Task: estimate the MACE-MPA-0 (machine-learned potential) result for Cu4In3GaO8 (P2/m, #10).
Answer: Hill shear modulus 37.27 GPa, Young's modulus E in the Hill approximation 101.2 GPa, νH 0.358, polycrystalline longitudinal sound velocity 5.266 km/s, transverse sound velocity vt of the polycrystalline aggregate 2.478 km/s and Debye temperature (elastic) 347.7 K

Task: estimate the PBE+D3(BJ) result for VPtS2Se2 (P2/m, #10).
Answer: atomic volume 19 Å³/atom

Q: What does AM05 give for CrWN2 (Imm2, #44)?
A: The atomic volume is 9 Å³/atom.

Task: estimate the rVV10 result for Ti4Ta3VC8 (C2/m) (-1.2% uniaxial strain along [001]) (remark: doubtful: the average over energy may be far from the value at the Fermi level itself, and can even change the other way).
Answer: DOS within ~0.4 eV of EF 0.346 states/eV per atom

Task: estimate the PET-OMAD-S (machine-learned potential) result for In2Al3P3As2 (R3m, #160) (biaxially strained by +0.8% in the (0001) plane).
Answer: strain energy per atom 1.353 meV/atom and average in-plane stress (σxx + σyy)/2 (tensile > 0) 1.148 GPa

Task: estimate the GGA-PBEsol result for Ti2NbCu3 (P3m1, #156) (15 GPa).
Answer: atomic volume 13 Å³/atom

Q: What does GGA-PBEsol give for Sn3Si (P3m1) (-1.5% uniaxial strain along [0001])?
A: The DOS within ~0.2 eV of EF is 0.092 states/eV per atom, the strain energy per atom is 2.143 meV/atom and the uniaxial normal stress (compression negative) is -1.507 GPa.

Task: estimate the GGA-PBEsol result for spinel CuGa2O4 (remark: not the ground state).
Answer: largest local spin magnetic moment μ_spin 0.563 μ_B